DFT results

When the gas-phase dissociation C2F5COF → CF3CFCFO + F (parent molecule: pentafluoropropionyl fluoride) is calculated with PBE0-D3(BJ)//ωB97X-D3(BJ) (remark: not checked against measurements), the energy required to break the bond at T = 0 K is 4.38 eV.
When Ta at the Σ5 (210)[001] symmetric tilt grain boundary in fcc Ir (occupying Ir lattice sites, 3.03 solutes per nm²) is calculated with PBEsol + SOC + Landauer transport (remark: the same calculation in r2SCAN missed its lab check on pure metals' clean boundaries; may not be converged), the additional specific resistance due to the solute is 0.211 fΩ m², the RA product is 0.708 fΩ m², the mean electron reflectance is 58.1 % and the Landauer conductance per unit area is 0.8206 ×10¹⁵ S/m².
We ran PBEsol ΔSCF on r2SCAN+rVV10 geometries on an N atom (in C10H31N5Ta; bonded to H, 2 C and Ta) of reacted Ta(NMe2)5 (turned into C10H31N5Ta (with H from the slab, on O)) on hydroxylated α-cristobalite SiO2(101) (single silanols, 4.9 OH/nm²) (adsorbed at a surface density of 0.61 × 10¹⁴ per cm²) (remark: its lab check passed, but had no case like this; other products may be lower) and found that its BE(N 1s) relative to E_vac of the surface prior to adsorption (single-line experimental calibration) is 405.14 eV.
When a Zn atom (bonded to 5 O; 3.40 Å from the defect) at an O vacancy holding one H (charge -1; as H on metal; the missing O was bonded to 1 In, 1 Ga and 1 Zn; nearest metals In at 1.7 Å, Ga at 1.8 Å, Zn at 2.1 Å, Zn at 2.8 Å and Ga at 3.1 Å) in amorphous phase of InGaZnO4 (3 K/ps quench) is calculated with r²SCAN (remark: such values missed their lab check; a learned potential made the glass; metals trap two of the electrons, and in HSE06 such forms are almost never as stable as charge +1), the ⁶⁷Zn quadrupole coupling C_Q (eQV_zz/h) is -17.0 MHz and the EFG asymmetry parameter η is 0.54.
We ran r2SCAN+rVV10//rev-vdW-DF2 on the reaction CFC(O)CCO* → CFCO* + CCO* on Cu(111) (remark: not checked against measurements) and found that its reaction energy relative to isolated adsorbed species, without coadsorbate interactions is -0.03 eV.
When an O atom (bonded to 2 In and 1 Zn at 1.88 to 2.19 Å) in In-Ga-Zn oxide (amorphous, 2:1:1 metal atomic ratio) (pristine, quenched model 4) is calculated with HSE06 on r2SCAN geometries (remark: such values missed their lab check; a learned potential made the glass), the C_Q(¹⁷O) is 4.95 MHz.
When Rh_4 cluster on monolayer MoSe2 (not reacted with the substrate) is calculated with r2SCAN+rVV10 (remark: this method missed its lab check; the flat form isn't level), the energy of the heaped or upright form less the flat-lying form is -0.78 eV.
When H3PO4 attack on a Ga(OH)2(H2O)-AsH2 cluster representing GaAs with Ga–As bond rupture in aqueous medium (3 additional explicit H₂O, etchant at 1 mol L⁻¹, path starting with binding of the new group at the metal center) is calculated with ωB97M-V/C-PCM//B3LYP-D4 (remark: this method missed its lab check; the metal has fewer neighbors than in many solids, so may react far more easily than its film; the metal may hold too few waters; ωB97M-V's barriers on metals are below measured ones), the effective activation Gibbs energy at 25 °C (maximum rise above the lowest preceding minimum, reactants included) is 81.9 kJ mol⁻¹ and the base-10 logarithm of the per-bond Eyring rate in s⁻¹ at 25 °C and an etchant concentration of 1 mol L⁻¹ is -1.6.
When a pair made of O-site F and O-site N in baddeleyite-type HfO2 (charge -1, spin 1/2, on the O site with 4 Hf at a mean 2.20 Å and the O site with 3 Hf at a mean 2.08 Å, about C1 symmetry, nucleus: O with 4 Hf at 2.12 to 2.29 Å, 2.13 Å from the atom with the most spin) is calculated with DD-PBE0 on HSE06 geometries, the a_iso(¹⁷O) is -3.74 MHz, the ¹⁷O dipolar hyperfine coupling T (A∥ = a_iso + 2T) is -6.99 MHz, the ¹⁷O quadrupole coupling constant is 0.36 MHz and the local spin population from Voronoi analysis is 0.089 electrons.
We ran LDA on wz-GaN with a cation-site B concentration of 8.33% (σ = 0, Ga44B4N48 SQS (one configuration), homogeneous P reversal, wurtzite → h-BN-like → inverted wurtzite) and found that its Ps = ΔP/2 along the c axis is 140.8 μC/cm².
When aniline adsorbed on hydroxylated hexagonal La2O3(0001), with 10.0 OH per nm² (associative (non-dissociative) adsorption at 0.83 nm⁻²) is calculated with HSE06-D3//r2SCAN+rVV10 (remark: not checked against measurements; one of several forms of this termination; the surface is metastable, as it has a lower form; a bond of the surface opens), the electronic adsorption energy ΔE_ads, exothermic negative is -1.30 eV.
We ran B2GP-PLYP-D3(BJ)//ωB97X-D3(BJ) on the gas-phase dissociative electron attachment e⁻ + 4-MeC6H4NH2 → C7H7 (SMILES Cc1cc[c]cc1) + NH2⁻ (parent molecule: 4-methylaniline) (remark: not checked against measurements) and found that its thermochemical onset at 0 K is 3.79 eV.
We ran RPBE//rev-vdW-DF2 on the surface reaction between MoO2Cl2* and BH2* giving MoO2Cl* and BH2Cl* on molybdenum (110) (remark: this method puts whole depositions too far uphill) and found that its reaction energy relative to isolated adsorbed species, without coadsorbate interactions is 0.35 eV.
We ran CCSD(T)//ωB97X-D3(BJ) on the gas-phase ion-pair formation e⁻ + IrF2(NH2) → IrF2⁻ + NH2⁺ + e⁻ (remark: not checked against measurements) and found that its thermochemical onset at 0 K is 11.05 eV.
When Ti-site Cu in anatase TiO2 (charge -2, spin 1/2, about C2v symmetry, nucleus: Ti with 6 O at 1.85 to 2.01 Å, 3.72 Å from the atom with the most spin, mean of 2 alike) is calculated with HSE06 (remark: not checked against measurements), the quadrupole coupling constant eQV_zz/h for titanium-47 is -15.6 MHz and the EFG asymmetry parameter η is 0.50.
When the CH3C adsorbate on the Al/Rh-terminated RhAl(110) facet is calculated with optB88-vdW//rev-vdW-DF2 (remark: the same calculation in rev-vdW-DF2 missed its lab check), the formation energy relative to CH4(g) and H2(g) is 2.24 eV.